First-principles data

Compound	Space group	Case	Functional	Remark	Result	measured
Ba7Bi3S2	I4/mmm, no. 139	-	r2SCAN	-	volumetric mass density 5.229 g cm⁻³; average nearest-neighbor distance 3.193 Å; a-axis length 5.922 Å; c-axis lattice parameter 29.93 Å; average nearest-neighbor distance at the 5-coordinate S site 2.985 Å	-
Ti9Mn3CN2	P-3m1, no. 164	-	r2SCAN	-	volumetric mass density 4.963 g cm⁻³; average nearest-neighbor distance 2.236 Å; a-axis length 5.853 Å; c-axis lattice parameter 7.168 Å; average nearest-neighbor distance at the 12-coordinate Mn site 2.927 Å	-
MnGeSe3	Cmcm, no. 63	-	PBEsol	-	volumetric mass density 6.032 g cm⁻³; average nearest-neighbor distance 2.546 Å; a-axis length 3.422 Å; cell length b 11.84 Å; c-axis lattice parameter 9.901 Å; mean first-shell distance at the Se site 2.603 Å	-
Ag5CoAl4	P4/mmm, no. 123	-	PBEsol	-	volumetric mass density 7.551 g cm⁻³; average nearest-neighbor distance 2.691 Å; a-axis length 3.291 Å; c-axis lattice parameter 14.34 Å; average nearest-neighbor distance at the 8-coordinate Ag site 2.735 Å	-
CsRbMgI4	Cmcm	-	HSE06	-	volumetric mass density 3.880 g cm⁻³; average nearest-neighbor distance 3.170 Å; a-axis length 8.307 Å; cell length b 18.61 Å; c-axis lattice parameter 8.309 Å	-
HfAuSi2	P4/nmm, no. 129	-	r2SCAN	-	volumetric mass density 10.69 g cm⁻³; average nearest-neighbor distance 2.710 Å; a-axis length 3.817 Å; c-axis lattice parameter 9.202 Å; average nearest-neighbor distance at the 8-coordinate Au site 2.690 Å	-
CaPdSnGe	R3m	-	r2SCAN	-	volumetric mass density 5.938 g cm⁻³; average nearest-neighbor distance 2.729 Å; a-axis length 4.405 Å; c-axis lattice parameter 16.86 Å; average nearest-neighbor distance at the 3-coordinate Sn site 2.637 Å	-
ordered Sc0.25Ga0.25Al0.5N	Cm, no. 8	-	HSE06	-	volumetric mass density 4.035 g cm⁻³; average nearest-neighbor distance 1.924 Å; a-axis length 10.18 Å; cell length b 6.488 Å; c-axis lattice parameter 7.566 Å; angle β between the conventional lattice vectors a and c 132.2 °	-
Cu2CdHfSe4	Ama2, no. 40	-	r2SCAN	-	volumetric mass density 6.176 g cm⁻³; average nearest-neighbor distance 2.432 Å; a-axis length 8.236 Å; cell length b 8.186 Å; c-axis lattice parameter 11.71 Å	-
Pb3Te4	R-3m, no. 166	-	rev-vdW-DF2	-	volumetric mass density 7.824 g cm⁻³; average nearest-neighbor distance 3.158 Å; a-axis length 4.474 Å; c-axis lattice parameter 41.58 Å; average nearest-neighbor distance at the 6-coordinate Pb site 3.211 Å	-
MoNbS4	P-6m2, no. 187	-	rev-vdW-DF2	-	volumetric mass density 4.741 g cm⁻³; average nearest-neighbor distance 2.442 Å; a-axis length 3.245 Å; c-axis lattice parameter 12.18 Å; average nearest-neighbor distance at the 6-coordinate Nb site 2.459 Å	-
GeSe2	P3121	-	r2SCAN	-	volumetric mass density 4.666 g cm⁻³; average nearest-neighbor distance 2.382 Å; a-axis length 6.184 Å; c-axis lattice parameter 7.433 Å; average nearest-neighbor distance at the 2-coordinate Se site 2.385 Å	GeSe2 (amorphous): density 4.22 g/cm³
ScBN2	P3m1	-	PBEsol	-	volumetric mass density 3.481 g cm⁻³; average nearest-neighbor distance 1.688 Å; a-axis length 3.044 Å; c-axis lattice parameter 4.980 Å; average nearest-neighbor distance at the 4-coordinate Sc site 2.008 Å	-
Mn5Au	P-62m	-	r2SCAN	doubtful	volumetric mass density 8.391 g cm⁻³; average nearest-neighbor distance 2.754 Å; a-axis length 4.940 Å; c-axis lattice parameter 4.416 Å; average nearest-neighbor distance at the 12-coordinate Au site 2.804 Å	-
Ta2MnIn	P4/mmm, no. 123	-	r2SCAN	-	volumetric mass density 13.01 g cm⁻³; average nearest-neighbor distance 2.692 Å; a-axis length 2.951 Å; c-axis lattice parameter 7.797 Å; average nearest-neighbor distance at the 13-coordinate Ta site 2.914 Å	-
hcp tantalum	P63/mmc, no. 194	-	r2SCAN	-	volumetric mass density 16.21 g cm⁻³; average nearest-neighbor distance 2.890 Å; a-axis length 2.890 Å; c-axis lattice parameter 5.125 Å; average nearest-neighbor distance at the 12-coordinate Ta site 2.974 Å	Ta (cubic, Im-3m): density 16.6 g/cm³
HfNbZrS6	R3, no. 146	-	rVV10	-	volumetric mass density 4.709 g cm⁻³; average nearest-neighbor distance 2.530 Å; a-axis length 6.212 Å; c-axis lattice parameter 17.57 Å; average nearest-neighbor distance at the 6-coordinate Zr site 2.585 Å	-
MgHg3SeTe3	R3m	-	PBEsol	-	volumetric mass density 6.942 g cm⁻³; average nearest-neighbor distance 2.751 Å; a-axis length 4.527 Å; c-axis lattice parameter 43.99 Å; average nearest-neighbor distance at the 4-coordinate Hg site 2.790 Å	-
Ca4Zn2As2BiSb	Cm, no. 8	-	r2SCAN	-	volumetric mass density 4.829 g cm⁻³; average nearest-neighbor distance 2.766 Å; a-axis length 16.09 Å; cell length b 4.352 Å; c-axis lattice parameter 7.579 Å; angle β between the conventional lattice vectors a and c 90.39 °	-
Y2IrZn	P4/mmm, no. 123	-	r2SCAN	-	volumetric mass density 8.501 g cm⁻³; average nearest-neighbor distance 2.995 Å; a-axis length 3.498 Å; c-axis lattice parameter 6.953 Å; average nearest-neighbor distance at the 8-coordinate Ir site 2.967 Å	-
YZr4TiGe4	P4/m	-	r2SCAN	-	volumetric mass density 6.693 g cm⁻³; average nearest-neighbor distance 2.737 Å; a-axis length 7.208 Å; c-axis lattice parameter 3.783 Å; average nearest-neighbor distance at the 4-coordinate Y site 2.875 Å	-
CoAlCl6	C2/c	-	r2SCAN+rVV10	-	volumetric mass density 2.972 g cm⁻³; average nearest-neighbor distance 2.269 Å; a-axis length 11.59 Å; cell length b 10.06 Å; c-axis lattice parameter 5.811 Å; angle β between the conventional lattice vectors a and c 100.1 °	-
ordered Ta0.25Nb0.75B	Pm-3m, no. 221	+1.6% uniaxial strain along [110]	r2SCAN	-	volumetric mass density 8.500 g cm⁻³; average nearest-neighbor distance 2.297 Å; minimum first-shell distance around B 2.297 Å; longest B–neighbour distance in the first coordination sphere 2.312 Å; average strain perpendicular to the loading direction -0.398 %	-
K2CdSiTe4	I-42m, no. 121	I-42m order with 33% unlike pairs	HSE06	-	volumetric mass density 4.505 g cm⁻³; average nearest-neighbor distance 2.863 Å; a-axis length 8.697 Å; c-axis lattice parameter 21.32 Å	-